{"formula": "ZrS2", "sg": "I41/amd", "xc": "PBEsol", "energy relative to the P42/nmc structure [meV/atom]": -78.85}